Simulation summary

The band of the Si-O stretch of OH bonded to Hf and Si (mixed with the motion of the slab's own bonds; one mode per cell) at the reacting site after the step B-O-H* + HfCl4 → B-O-HfCl3* + HCl (earlier: BCl3 binds at O-H and loses Cl as HCl, then H2O replaces the grafted group's Cl with OH, releasing HCl (twice)) on α-cristobalite SiO₂(101) slab bearing 4.9 single silanols (≡Si-OH) per square nanometer of surface (1.6 nm² cell) was studied in GGA-PBEsol (remark: the product may have lower forms), where its mean length of the bonds involved in the stretch equals 1.663 Å.